Na$_4$GaI$_5$(010) slab (C2/m, no. 12), 9.1 Å film / PBEsol / E$_{surf}$: 0.2 J/m^2
Cs$_2$IrClBr$_5$(100) slab (I4mm, no. 107), 7.4 Å film / r2SCAN / largest atomic spin magnetic moment: 0.604 Bohr magnetons
Al$_5$BN$_3$As$_3$ (P3m1, no. 156), N-site O (O$_\text{N}$) (site 1 of 3), 1 in 12 / r2SCAN / a-axis lattice constant: 3.441 Å / lattice parameter c: 17.27 Å / average distance from the dopant site to its 4 nearest neighbors: 2.060 Å / change in cell volume per atom: 0.778 %
Sc7CoBr12 (R-3), Se substituting for Br (site 1 of 2), 8.33% Se / r2SCAN / a-axis lattice constant: 13.92 Å / lattice parameter c: 9.605 Å / average distance from the dopant site to its 3 nearest neighbors: 2.648 Å / change in cell volume per atom: -1.108 %
La$_3$PSe$_2$ (Immm, no. 71) / PBEsol / computed energy gap: 0.0 eV
Y$_8$Ge$_5$Sn (I$\bar{4}$, no. 82), Ge-site Sb (Sb$_\text{Ge}$) (site 1 of 2), 1 in 10 / PBEsol / ΔE$_{sub}$: -0.3 eV
ScTiPd$_2$ (P4/mmm, no. 123), neutral vacancy on the Sc sublattice (V$_\text{Sc}$), 32-atom cell / HSE06 / D(E) averaged from about 0.4 eV below to about 0.4 eV above E$_F$: 0.633 states/eV per atom
MoB (I41/amd), (100) surface, 7.8 Å film / r2SCAN / ⟨d$_{NN}$⟩: 2.043 Å / geometric slab thickness excluding atomic radii: 6.253 Å / minimum interatomic distance: 1.766 Å
Sn$_3$Se$_2$S$_4$ (P$\bar{1}$, no. 2), sheet, 2 layers / r2SCAN+D3(BJ) / cleavage energy: 0.3 J/m^2
Y$_2$RuNi(110) slab (P4/mmm, no. 123), 4.7 Å film / LDA / E$_{vac}$ − E$_F$: 2.9 eV
TiMo$_2$RuN$_4$(11$\bar{2}$0) slab (P$\bar{3}$m1, no. 164), 5.7 Å film / r2SCAN / E$_{surf}$: 2.2 J/m^2
Li$_2$AgMnCl$_6$ (P1, no. 1), Cl-site Se (Se$_\text{Cl}$) (site 5 of 6), 16.7% Se / mBJ (remark: doubtful: the run may have ended in a false, metastable or unconverged electronic or spin state) / total spin moment m$_s$ of the cell: 5 Bohr magnetons / largest atomic spin magnetic moment: 3.711 Bohr magnetons
Ta$_2$Mo(10$\bar{1}$0) slab (P$\bar{3}$m1, no. 164), 11.9 Å film / r2SCAN / E$_{surf}$: 3.0 J/m^2
TaFe (Pm-3m), neutral Fe-on-Ta antisite, 32-atom cell, Ta-rich / LDA (remark: doubtful: it includes the strain energy of another functional's geometry) / E$_f$: 1.4 eV
Cs$_2$RbFeF$_6$ (Fm$\bar{3}$m, no. 225) / HISS / largest atomic spin magnetic moment: 4.324 Bohr magnetons
cubic ZrV$_2$O$_7$ (Pa$\bar{3}$, no. 205), Zr-site Pt (Pt$_\text{Zr}$), 1 in 4 / optB88-vdW (remark: doubtful: it includes the strain energy of another functional's geometry) / ΔE$_{sub}$: 10.3 eV
TaNbRu$_4$Rh$_2$ (P4/mmm, no. 123), Nb-site W (W$_\text{Nb}$), 1 in 4 / HSE06 / ΔE$_{sub}$: 0.7 eV
GaAl4P4As (Cm), (010) surface, 5.8 Å film / HSE06 / E$_{surf}$: 1.0 J/m^2
In$_2$GaAl$_3$Sb$_6$ (P1, no. 1), neutral vacancy on the In sublattice (V$_\text{In}$), 36-atom cell, from the pure elements / PBEsol (remark: doubtful) / E$_f$: 2.3 eV
MgYPd2 (P4/mmm), (110) surface, 4.8 Å film / r2SCAN / E$_{vac}$ − E$_F$: 3.4 eV
KBiO$_3$ (Pn$\bar{3}$, no. 201), neutral vacancy on the K sublattice (V$_\text{K}$) (3-fold site), 60-atom cell / PBEsol (remark: doubtful: the moment doesn't fit the electron count, so bands are partly filled on this k-mesh) / total spin moment m$_s$ of the cell: 0.766 Bohr magnetons / largest atomic spin magnetic moment: 0.035 Bohr magnetons
CdHg$_5$O$_6$ (P$\bar{1}$, no. 2) / SevenNet-0+D3(BJ) (machine-learned potential) / E$_{form}$: -0.5 eV per atom
Na$_4$NiTeO$_6$ (P$\bar{1}$, no. 2), neutral vacancy on the O sublattice (V$_\text{O}$) (site 3 of 6), 48-atom cell, from the pure elements / SCAN+rVV10 (remark: doubtful: it includes the strain energy of another functional's geometry) / E$_f$: 3.5 eV
MgHfZn$_{11}$ (P$\bar{1}$, no. 2), Zn-site Al (Al$_\text{Zn}$) (next to 10 Zn), 1 in 22 / PBEsol / ΔE$_{sub}$: 0.2 eV